Relaxed structures from a DFT study of these cases:
- a Ga vacancy with added H near the interface of amorphous HfO2 on amorphous InGaZnO4
- a Ga vacancy near the interface of amorphous HfO2 on amorphous InGaZnO4

They can include metastable forms and reference structures, such as a clean host or a free molecule. Learned potentials proposed many of the starting structures, and made any amorphous part.

A periodic cell (Ga19Hf40In20O160Zn20, charge +3), relaxed in r2SCAN:
259
Lattice="11 0 0 0 11 0 0 0 26.3517" pbc="T T T"
O 7.921 1.094 0.122
O 6.117 8.43 0.127
In 1.784 9.333 0.264
O 4.459 5.748 0.431
O 5.262 0.112 0.469
Ga 0.871 4.379 0.718
O 3.514 8.299 0.66
O 10.354 5.597 0.801
Zn 5.265 2.067 1.01
In 9.613 2.169 0.975
O 0.262 7.955 1.12
Zn 7.024 7.531 1.615
O 7.649 9.829 1.566
O 7.21 5.445 1.715
In 4.896 9.598 1.837
In 1.918 1.069 1.929
In 9.747 9.556 1.878
O 0.798 10.301 1.866
O 0.761 2.866 1.982
O 1.878 5.406 1.965
Zn 7.297 0.634 2.089
O 3.692 2.188 2.196
Ga 9.045 5.529 2.208
In 3.711 6.623 2.22
O 8.813 7.48 2.295
O 6.677 2.432 2.382
Ga 0.733 6.82 2.508
O 9.282 0.83 2.669
O 9.25 3.679 2.663
O 5.421 7.782 2.796
O 3.271 10.492 2.832
Zn 2.984 3.815 2.876
Zn 6.286 4.22 3.002
O 2.079 7.87 3.116
O 5.919 10.914 3.417
O 4.562 4.891 3.451
O 10.497 5.962 3.603
Ga 1.698 9.652 3.585
Zn 4.284 0.991 3.725
In 0.138 3.874 3.808
O 10.362 9.266 3.926
Zn 8.231 2.482 3.97
O 1.263 0.636 4.089
In 10.222 0.36 4.592
O 2.033 4.052 4.562
O 7.714 5.99 4.575
In 9.162 7.604 4.564
In 5.85 7.214 4.777
O 3.745 6.846 4.939
Ga 6.843 10.41 4.918
O 7.336 8.685 4.995
O 6.78 3.309 5.056
O 10.186 2.667 5.19
O 8.184 0.714 5.264
O 3.78 1.751 5.409
O 2.152 9.453 5.422
In 3.713 4.825 5.528
Ga 7.299 4.828 5.959
In 2.084 0.582 6.098
Zn 5.443 2.175 6.147
Ga 3.071 8.033 6.13
O 5.679 5.637 6.345
O 5.971 0.093 6.417
O 0 10.706 6.424
O 9.93 7.487 6.534
O 4.812 8.504 6.751
Zn 0.421 8.763 6.777
Ga 10.671 3.06 6.941
Ga 7.743 0.994 7.128
O 1.875 7.411 7.358
O 1.035 1.905 7.543
O 3.323 4.422 7.527
O 0.085 4.769 7.455
O 8.35 4.888 7.479
Ga 4.834 10.153 7.591
Ga 9.769 6.091 7.682
Zn 5.622 7.011 7.738
O 9.236 2.174 7.785
O 6.512 2.29 7.768
O 3.086 10.685 7.801
Zn 1.789 5.581 7.996
O 8.473 10.572 8.039
In 10.439 0.354 8.335
O 0.476 9.498 8.739
O 7.238 7.272 8.758
Zn 2.168 2.113 9.049
In 7.963 3.463 9.037
O 5.82 10.49 9.129
Ga 4.227 4.497 9.196
O 4.589 6.36 9.231
In 7.639 9.193 9.283
Ga 2.269 9.77 9.404
Zn 5.616 1.489 9.487
O 10.167 6.618 9.467
O 3.992 2.662 9.573
O 3.866 8.861 9.776
O 6.188 4.408 10.031
O 2.433 5.403 9.986
Ga 10.866 8.295 10.047
O 2.191 0.391 10.289
O 10.184 0.786 10.305
O 7.314 1.945 10.334
Ga 3.208 7.151 10.42
In 6.332 6.486 10.555
O 1.6 8.193 10.649
O 9.285 9.027 10.733
O 1.33 2.78 10.759
O 9.153 3.961 10.847
Ga 4.961 9.948 10.901
Ga 9.687 5.699 11.043
O 6.451 8.725 11.115
In 8.522 0.704 11.441
O 5.112 0.773 11.368
Ga 1.666 4.439 11.413
Zn 0.7 0.965 11.458
In 3.372 1.844 11.609
Zn 6.658 3.324 11.737
O 8.148 6.465 11.811
O 4.515 6.591 11.866
O 0.29 5.636 12.001
O 3.313 3.878 12.201
In 8.118 8.5 12.515
O 4.069 9.552 12.494
In 9.687 3.158 12.827
O 10.421 1.181 12.984
O 7.756 2.144 12.971
O 7.945 10.52 13.024
O 2.184 0.923 13.098
Zn 5.029 8.043 13.11
O 6.054 4.471 13.191
Ga 4.186 5.158 13.158
O 0.814 3.634 13.561
O 0.341 8.101 13.745
Zn 7.5 5.819 13.764
O 2.523 6.167 13.774
O 10.01 8.674 13.793
Zn 2.866 10.082 13.799
O 9.325 4.836 13.911
O 6.789 7.736 14.021
Hf 0.659 5.574 14.143
Zn 9.883 10.592 14.082
Hf 7.078 0.906 14.545
O 1.21 8.858 14.492
Hf 1.161 1.866 14.586
O 4.219 8.056 14.879
O 4.392 4.915 15.043
O 5.309 1.81 15.203
O 5.856 10.396 15.368
O 0.207 0.24 15.496
O 10.4 2.671 15.545
Hf 5.968 3.741 15.516
O 8.497 10.897 15.54
O 2.793 10.604 15.636
O 7.832 2.503 15.696
O 7.347 5.258 15.696
O 10.418 6.081 15.74
Hf 3.423 6.534 15.833
O 2.341 2.486 15.963
Hf 9.241 4.387 16.03
Hf 5.915 8.451 16.007
O 1.754 5.328 16.053
Hf 4.505 0.31 16.602
Hf 9.567 1.168 16.606
Hf 1.101 9.816 16.757
O 7.558 7.876 16.947
O 5.101 6.777 17.021
O 2.244 7.868 17.095
O 10.652 8.309 17.215
O 5.705 4.023 17.412
Hf 0.558 6.472 17.432
O 10.928 4.297 17.492
O 4.782 9.442 17.52
Hf 1.873 3.518 17.603
O 10.442 10.733 17.843
O 8.475 4.687 17.871
Hf 6.859 5.947 17.986
O 5.583 1.051 18.154
Hf 8.892 8.784 18.23
O 2.332 10.568 18.161
O 9.196 2.033 18.358
O 3.41 2.516 18.485
O 2.158 5.371 18.609
O 7.933 10.507 18.702
O 0.927 2.234 18.842
Hf 3.385 8.688 18.966
Hf 5.206 3.23 19.231
Hf 9.963 3.785 19.237
O 8.072 7.18 19.242
O 10.6 6.152 19.262
O 5.795 5.335 19.585
Hf 9.718 0.495 19.701
Hf 2.558 1.034 19.726
O 1.571 7.996 19.702
Hf 6.449 0.456 19.971
O 9.882 9.052 20.022
O 6.897 2.515 20.188
O 8.638 4.744 20.401
Hf 1.396 5.922 20.406
O 4.303 7.656 20.406
O 3.288 10.098 20.418
O 4.608 1.421 20.491
O 0.587 0.185 20.599
O 9.755 2.297 20.784
O 4.176 3.932 20.828
O 0.447 4.198 20.788
Hf 9.234 6.618 20.869
O 8.23 0.291 21.09
Hf 0.607 9.184 21.141
O 6.075 9.982 21.424
O 2.289 2.085 21.467
Hf 4.722 5.827 21.476
Hf 7.682 3.607 21.787
O 0.127 7.082 21.76
Hf 0.405 2.4 21.939
O 8.019 7.835 21.908
O 2.61 6.087 21.972
O 6.534 5.258 22.193
Hf 4.224 9.308 22.196
Hf 4.166 2.446 22.361
Hf 7.972 9.785 22.443
O 2.133 8.794 22.499
O 10.113 9.583 22.637
O 4.067 0.265 22.837
O 8.916 5.478 22.777
O 6.237 2.52 22.899
O 5.117 7.449 22.968
O 4.169 4.373 23.221
O 8.817 2.869 23.316
O 0.588 0.901 23.478
Hf 7.264 6.728 23.521
Hf 1.592 7.071 23.46
O 0.485 3.504 23.581
O 8.539 0.111 24.093
O 7.226 8.791 24.119
O 3.305 2.17 24.328
Hf 9.71 4.479 24.404
O 0.132 6.095 24.545
O 4.011 9.299 24.475
Hf 10.44 10.486 24.456
O 6.15 0.378 24.58
Hf 7.348 2.06 24.601
O 2.985 6.423 24.721
Hf 4.152 0.275 24.867
O 5.909 5.897 24.854
O 0.67 8.694 24.887
Hf 1.238 2.102 25.031
Hf 3.998 4.396 25.169
O 8.556 6.4 25.152
Hf 4.631 7.487 25.299
O 8.191 3.707 25.598
O 5.574 3.125 25.757
Hf 10.197 7.313 25.848
Hf 7.289 10.069 25.784
O 10.732 3.332 25.937
O 9.328 9.276 25.947
O 10.856 0.815 25.988
O 2.257 3.752 26.008
O 2.43 0.407 26.119
Zn 6.758 4.852 26.29

A periodic cell (Ga19Hf40In20O160Zn20, charge +1), relaxed in r2SCAN:
259
Lattice="11 0 0 0 11 0 0 0 26.3517" pbc="T T T"
O 7.942 1.132 0.072
O 6.107 8.434 0.119
In 1.777 9.342 0.274
O 4.434 5.754 0.43
O 5.253 0.103 0.469
Ga 0.857 4.369 0.716
O 3.504 8.307 0.665
O 10.349 5.598 0.799
Zn 5.282 2.05 1.014
In 9.617 2.143 0.978
O 0.257 7.955 1.12
O 7.674 9.839 1.53
Zn 7.008 7.506 1.596
O 7.207 5.441 1.697
In 1.917 1.062 1.937
In 9.726 9.539 1.89
In 4.909 9.6 1.851
O 0.775 10.303 1.867
O 0.75 2.854 1.974
O 1.861 5.396 1.967
Zn 7.309 0.622 2.144
O 3.687 2.185 2.199
Ga 9.031 5.531 2.208
In 3.693 6.625 2.208
O 8.805 7.474 2.314
O 6.641 2.425 2.409
Ga 0.718 6.813 2.506
O 9.294 0.86 2.696
O 9.246 3.684 2.658
O 5.41 7.769 2.794
O 3.252 10.484 2.82
Zn 2.986 3.813 2.882
Zn 6.256 4.222 2.957
O 2.064 7.862 3.122
O 4.55 4.908 3.458
O 5.883 10.863 3.462
O 10.498 5.953 3.613
Ga 1.682 9.648 3.589
Zn 4.285 0.983 3.727
In 0.13 3.866 3.803
Zn 8.19 2.479 3.932
O 10.366 9.271 3.938
O 1.263 0.635 4.095
In 10.216 0.374 4.6
O 2.027 4.048 4.564
O 7.715 5.979 4.577
In 9.156 7.6 4.558
In 5.848 7.193 4.764
O 3.742 6.853 4.961
O 7.329 8.666 5.021
Ga 6.826 10.392 4.95
O 6.785 3.293 5.076
O 10.196 2.669 5.201
O 8.174 0.698 5.277
O 3.78 1.752 5.413
O 2.148 9.452 5.427
In 3.702 4.828 5.535
Ga 7.298 4.815 5.959
In 2.087 0.584 6.103
Zn 5.446 2.17 6.155
Ga 3.074 8.043 6.15
O 5.681 5.633 6.349
O 0.001 10.718 6.429
O 5.967 0.09 6.45
O 9.935 7.491 6.527
O 4.81 8.511 6.772
Zn 0.419 8.774 6.779
Ga 10.68 3.065 6.947
Ga 7.74 0.999 7.136
O 1.867 7.417 7.365
O 3.316 4.438 7.536
O 0.089 4.776 7.463
O 8.35 4.901 7.481
O 1.043 1.912 7.552
Ga 4.835 10.148 7.635
Ga 9.771 6.1 7.678
Zn 5.633 7.014 7.736
O 9.243 2.182 7.791
O 6.522 2.304 7.77
O 3.085 10.691 7.808
Zn 1.786 5.595 8.023
O 8.474 10.575 8.045
In 10.437 0.362 8.341
O 0.48 9.512 8.741
O 7.242 7.29 8.764
In 7.961 3.474 9.037
Zn 2.171 2.125 9.062
Ga 4.223 4.511 9.209
O 4.59 6.373 9.228
O 5.834 10.502 9.156
In 7.636 9.21 9.31
Ga 2.277 9.78 9.421
Zn 5.616 1.496 9.503
O 10.174 6.632 9.459
O 3.99 2.682 9.582
O 3.886 8.879 9.765
O 6.19 4.426 10.036
O 2.438 5.416 10.009
Ga 10.876 8.306 10.048
O 2.202 0.405 10.299
O 10.175 0.78 10.309
O 7.322 1.971 10.339
Ga 3.224 7.175 10.431
In 6.334 6.503 10.56
O 1.612 8.208 10.633
O 9.295 9.023 10.742
O 1.315 2.803 10.758
O 9.175 3.978 10.837
Ga 9.688 5.72 11.038
Ga 4.954 9.967 10.952
O 6.458 8.729 11.137
In 8.517 0.722 11.444
O 5.131 0.794 11.403
Zn 0.696 0.991 11.45
Ga 1.662 4.449 11.439
In 3.387 1.84 11.62
Zn 6.64 3.32 11.737
O 8.148 6.471 11.81
O 4.523 6.576 11.866
O 0.289 5.681 11.995
O 3.31 3.875 12.216
In 8.142 8.507 12.539
O 4.014 9.496 12.473
In 9.69 3.18 12.821
O 10.427 1.198 12.999
O 7.768 2.165 12.976
O 7.916 10.534 13.007
O 2.198 0.952 13.118
Zn 5.026 8.045 13.112
O 6.052 4.466 13.202
Ga 4.186 5.159 13.164
O 0.801 3.688 13.54
O 0.323 8.083 13.749
Zn 7.497 5.824 13.764
O 2.53 6.174 13.777
Zn 2.828 10.08 13.778
O 9.319 4.86 13.91
O 9.952 8.643 13.868
O 6.794 7.731 14.03
Hf 0.64 5.654 14.136
Zn 9.95 10.569 14.065
Hf 7.096 0.895 14.527
O 1.19 8.913 14.503
Hf 1.159 1.914 14.56
O 4.235 8.033 14.892
O 4.386 4.897 15.051
O 5.318 1.793 15.191
O 5.892 10.378 15.372
O 0.239 0.283 15.501
O 10.397 2.698 15.53
Hf 5.971 3.724 15.512
O 8.531 10.899 15.508
O 2.825 10.579 15.649
O 7.836 2.495 15.694
O 7.341 5.249 15.699
O 10.401 6.089 15.759
Hf 3.43 6.524 15.841
O 2.343 2.51 15.948
Hf 9.244 4.396 16.024
O 1.739 5.348 16.044
Hf 5.93 8.431 15.999
Hf 4.524 0.286 16.583
Hf 9.582 1.174 16.583
Hf 1.115 9.805 16.719
O 7.572 7.857 16.942
O 5.112 6.761 17.029
O 2.263 7.855 17.111
O 10.668 8.302 17.222
O 5.704 4.005 17.409
Hf 0.564 6.471 17.437
O 10.932 4.293 17.496
O 4.796 9.427 17.52
Hf 1.871 3.51 17.599
O 10.43 10.719 17.819
O 8.476 4.672 17.87
Hf 6.863 5.934 17.985
O 5.581 1.043 18.15
Hf 8.902 8.776 18.218
O 2.32 10.544 18.169
O 9.196 2.021 18.343
O 3.406 2.513 18.487
O 2.163 5.359 18.608
O 7.928 10.489 18.692
O 0.926 2.212 18.819
Hf 3.384 8.682 18.953
Hf 5.204 3.219 19.23
Hf 9.96 3.77 19.231
O 8.075 7.171 19.238
O 10.601 6.144 19.263
O 5.803 5.318 19.584
Hf 9.723 0.479 19.679
Hf 2.56 1.018 19.715
O 1.572 7.979 19.704
Hf 6.45 0.45 19.96
O 9.886 9.049 20.01
O 6.902 2.509 20.177
O 8.642 4.733 20.398
Hf 1.397 5.912 20.404
O 4.301 7.635 20.383
O 3.295 10.09 20.416
O 4.611 1.418 20.489
O 0.591 0.172 20.588
O 9.772 2.275 20.761
O 4.176 3.928 20.829
O 0.449 4.184 20.78
Hf 9.232 6.61 20.868
O 8.235 0.281 21.072
Hf 0.609 9.175 21.133
O 6.076 9.98 21.417
O 2.288 2.074 21.456
Hf 4.719 5.827 21.475
Hf 7.667 3.61 21.784
O 0.126 7.072 21.755
Hf 0.405 2.384 21.934
O 8.021 7.834 21.9
O 2.61 6.082 21.969
O 6.532 5.263 22.191
Hf 4.225 9.312 22.2
Hf 4.167 2.442 22.365
Hf 7.971 9.783 22.438
O 2.135 8.792 22.491
O 10.12 9.57 22.627
O 4.073 0.263 22.839
O 8.912 5.48 22.767
O 6.235 2.518 22.881
O 5.114 7.455 22.95
O 4.168 4.368 23.229
O 8.835 2.859 23.278
O 0.593 0.893 23.469
Hf 7.257 6.738 23.525
Hf 1.594 7.072 23.461
O 0.491 3.496 23.573
O 8.55 0.11 24.064
O 7.224 8.798 24.112
O 3.297 2.157 24.324
Hf 9.713 4.476 24.382
Hf 10.438 10.476 24.448
O 0.135 6.09 24.537
O 4.008 9.299 24.472
O 6.155 0.382 24.576
Hf 7.374 2.048 24.59
O 2.981 6.427 24.711
Hf 4.162 0.273 24.874
O 5.907 5.914 24.853
O 0.684 8.686 24.883
Hf 1.239 2.093 25.028
O 8.562 6.419 25.137
Hf 3.996 4.403 25.182
Hf 4.628 7.49 25.315
O 8.175 3.737 25.529
O 5.559 3.129 25.764
Hf 10.202 7.313 25.84
Hf 7.296 10.081 25.802
O 10.717 3.322 25.93
O 9.337 9.268 25.913
O 10.865 0.8 25.975
O 2.246 3.75 26.002
O 2.432 0.408 26.123
Zn 6.755 4.845 26.275

A periodic cell (Ga19Hf40In20O160Zn20, charge +1, net moment 2 μB), relaxed in r2SCAN:
259
Lattice="11 0 0 0 11 0 0 0 26.3517" pbc="T T T"
O 7.864 1.03 0.116
O 6.033 8.377 0.159
In 1.691 9.293 0.244
O 5.195 0.092 0.442
O 4.381 5.661 0.42
Ga 0.805 4.333 0.688
O 3.403 8.241 0.661
O 10.276 5.54 0.802
In 9.568 2.104 0.934
Zn 5.151 2.044 0.974
O 0.15 7.907 1.192
Zn 6.842 7.359 1.619
O 7.566 9.838 1.577
O 7.103 5.343 1.742
In 1.851 1.042 1.843
In 4.841 9.56 1.775
O 0.666 2.802 1.942
In 9.664 9.51 1.893
O 0.757 10.246 1.9
Zn 7.216 0.651 2.03
O 1.751 5.368 1.99
In 3.606 6.545 2.137
O 3.594 2.199 2.178
Ga 8.958 5.473 2.152
O 6.574 2.423 2.291
O 8.633 7.401 2.339
O 9.172 3.643 2.628
Ga 0.64 6.802 2.595
O 9.197 0.841 2.703
O 3.254 10.538 2.741
O 5.239 7.751 2.814
Zn 2.917 3.816 2.902
Zn 6.18 4.15 3.085
O 2.03 7.798 3.233
O 5.861 10.963 3.363
O 4.461 4.879 3.52
O 10.357 5.913 3.62
Ga 1.797 9.651 3.568
Zn 4.228 1.042 3.706
In 0.031 3.816 3.755
O 10.149 9.223 3.94
Zn 8.275 2.395 3.964
O 1.214 0.556 4.129
In 8.946 7.542 4.548
O 1.895 3.958 4.551
In 10.216 0.219 4.685
O 7.289 5.996 4.83
In 5.602 7.261 4.808
Ga 6.797 10.402 4.831
O 7.16 8.663 4.918
O 6.773 3.197 4.986
O 10.143 2.567 5.146
O 8.194 0.585 5.289
O 3.672 6.605 5.294
O 2.51 9.565 5.304
O 3.757 1.899 5.408
In 3.509 4.535 5.692
In 2.077 0.571 6.103
Zn 5.497 2.07 6.138
Ga 7.064 4.663 6.087
Ga 2.903 8.016 6.169
O 5.883 0.038 6.306
O 9.749 7.438 6.45
O 0.063 10.555 6.616
O 4.731 8.388 6.758
Ga 10.656 3.067 6.877
O 5.403 4.879 6.922
Ga 7.854 0.888 7.134
Zn 0.075 8.666 7.192
O 8.311 4.723 7.41
O 0.057 4.779 7.372
O 1.669 7.568 7.402
O 1.045 1.924 7.491
Ga 4.849 10.075 7.488
Ga 9.641 6.015 7.59
O 9.268 2.105 7.707
O 2.953 4.368 7.731
O 6.583 2.109 7.762
Zn 5.418 6.897 7.785
O 3.133 10.7 7.765
O 8.546 10.527 8.137
Zn 1.643 5.796 8.239
In 10.505 0.446 8.51
O 7.069 7.24 8.69
Zn 2.25 2.763 8.762
Ga 4.673 4.381 8.806
In 7.996 3.324 9.052
O 5.735 10.296 9.063
O 10.01 6.821 9.176
O 4.202 2.613 9.346
O 4.485 6.178 9.286
In 7.6 9.098 9.298
O 0.497 9.647 9.327
Ga 2.293 10.169 9.338
Zn 5.702 1.286 9.449
O 6.282 4.372 9.97
O 3.417 8.916 10.093
O 1.969 6.002 10.152
O 2.098 0.67 10.31
O 10.137 1.412 10.284
O 7.274 1.851 10.439
O 1.732 3.196 10.591
O 9.091 4.176 10.584
Ga 9.441 5.99 10.649
In 6.158 6.495 10.568
O 9.052 9.418 10.843
Ga 2.669 7.465 11.004
Ga 4.847 9.801 11.024
O 6.31 8.671 11.106
O 5.051 0.61 11.24
Ga 10.95 9.303 11.164
In 3.44 1.892 11.366
Ga 1.395 4.775 11.392
In 8.678 0.628 11.505
Zn 0.663 1.383 11.523
O 8.019 6.647 11.615
Zn 6.677 3.267 11.775
O 10.788 5.609 11.919
O 1.109 8.046 11.879
O 4.215 6.828 12.001
O 10.827 10.745 12.342
In 9.645 3.675 12.578
In 8.043 8.67 12.631
O 3.853 3.41 12.719
O 4.048 9.646 12.753
O 8.17 2.274 12.917
O 0.448 2.811 12.907
Ga 4.056 5.218 12.909
O 6.102 4.638 13.037
O 7.725 10.699 13.111
O 2.024 5.13 13.15
O 2.595 1.189 13.313
Zn 5.023 8.164 13.42
Zn 7.454 5.975 13.633
O 9.961 8.272 13.57
Hf 0.126 6.708 13.695
O 9.256 5.209 13.903
O 6.775 7.731 13.918
Hf 2.16 2.965 14.037
Zn 10.748 10.148 14.182
Zn 3.055 10.508 14.273
O 1.887 7.543 14.611
Hf 7.809 1.018 14.661
O 4.381 5.681 14.683
O 1.575 8.968 14.874
O 6.18 2.3 15.066
O 9.438 0.143 15.341
Hf 5.628 4.196 15.264
O 4.492 8.437 15.266
O 9.148 2.667 15.531
O 3.659 3.024 15.642
O 10.697 6.08 15.619
O 0.917 0.056 15.656
O 1.038 2.69 15.694
O 7.245 5.322 15.655
O 6.542 10.901 15.863
Hf 9.222 4.613 15.954
Hf 3.471 6.878 16.046
O 3.904 10.842 16.015
O 2.169 5.322 16.266
Hf 4.892 1.42 16.463
Hf 10.58 1.437 16.546
Hf 5.712 9.266 16.648
O 7.289 8.059 17.004
Hf 1.007 9.589 16.973
O 10.572 8.084 17.24
Hf 2.103 3.47 17.285
O 5.506 4.267 17.286
O 2.185 7.827 17.337
O 10.892 4.237 17.379
Hf 0.643 6.283 17.419
O 4.761 7.26 17.61
O 8.396 4.802 17.813
O 10.446 10.605 17.868
Hf 6.724 6.076 17.973
O 5.985 1.468 18.119
O 9.404 2.014 18.191
O 3.591 2.308 18.167
Hf 8.879 8.706 18.204
O 1.115 1.93 18.316
O 2.305 10.27 18.298
O 5.133 9.808 18.56
O 2.096 5.092 18.713
O 7.916 10.413 18.653
Hf 3.432 8.556 19.072
Hf 5.279 3.259 19.154
Hf 9.843 3.837 19.159
O 10.581 6.015 19.248
O 8.01 7.142 19.195
Hf 9.545 0.514 19.548
Hf 2.545 0.9 19.554
O 5.771 5.345 19.59
Hf 6.279 0.215 19.803
O 1.592 7.814 19.822
O 9.891 8.745 20.03
O 6.841 2.549 20.218
O 4.53 1.281 20.34
O 8.591 4.779 20.405
Hf 1.327 5.744 20.421
O 0.386 0.189 20.543
O 4.247 7.624 20.646
O 2.967 9.976 20.61
O 9.607 2.278 20.698
O 0.39 3.984 20.687
O 4.149 3.829 20.751
Hf 9.21 6.681 20.843
O 8.074 0.183 20.986
Hf 0.661 9.152 21.092
O 2.214 1.975 21.31
Hf 4.653 5.718 21.517
O 5.956 9.89 21.487
Hf 7.635 3.571 21.738
Hf 0.309 2.214 21.818
O 0.078 6.954 21.801
O 7.91 7.795 21.896
O 2.538 5.941 21.998
O 6.471 5.203 22.211
Hf 4.128 9.224 22.244
Hf 4.093 2.333 22.263
Hf 7.868 9.756 22.412
O 2.013 8.697 22.616
O 10.045 9.529 22.601
O 4.001 0.234 22.826
O 8.864 5.463 22.8
O 6.155 2.454 22.878
O 5.044 7.367 23.085
O 4.112 4.274 23.165
O 8.744 2.792 23.277
O 0.55 0.782 23.442
Hf 1.492 6.947 23.432
O 0.388 3.369 23.489
Hf 7.206 6.672 23.53
O 8.478 0.061 24.078
O 7.186 8.73 24.136
O 3.212 2.13 24.272
Hf 9.645 4.394 24.35
Hf 10.374 10.397 24.406
O 6.098 0.298 24.547
Hf 7.267 1.996 24.537
O 3.952 9.267 24.504
O 0.069 5.991 24.595
O 2.925 6.328 24.713
Hf 4.096 0.248 24.842
O 5.863 5.811 24.873
O 0.565 8.61 24.923
Hf 1.157 2.059 24.952
Hf 3.929 4.323 25.117
O 8.481 6.363 25.182
Hf 4.561 7.4 25.268
O 8.134 3.625 25.565
O 5.493 3.043 25.703
Hf 7.228 10.006 25.767
O 10.681 3.291 25.9
Hf 10.125 7.24 25.867
O 10.797 0.763 25.952
O 2.194 3.69 25.991
O 9.255 9.228 25.981
O 2.367 0.357 26.102
Zn 6.695 4.736 26.29
